Computed values

Crystal & Space group & Case & Functional & Density of states within about 0.2 eV of the Fermi energy [states/eV per atom] \\
\hline
CoPtNi$_3$Al$_3$(110) surface & P4mm, no. 99 & t$_{film}$ = 6.0 Å & r²SCAN & 0.728 \\